DFT results

We ran rev-vdW-DF2 on H5PCl2 (space group Imm2) (remark: without LO-TO splitting) and found that its highest phonon wavenumber at q = 0 (without LO–TO splitting) is 2304 cm-1.